DFT results

PBEsol run on Fe3Pd3Pt2Ni2 (Pm) finished: crystallographic density D_x = 12.57 g/cm3, mean NN distance = 2.522 Å, a = 6.545 Å, unit-cell edge length b = 2.696 Å, c lattice constant = 7.586 Å, lattice parameter β (conventional cell) = 101.1 °
r2SCAN+rVV10 run on C2H5N3O3 (Cc) finished: electron band mass = 2.20 m_e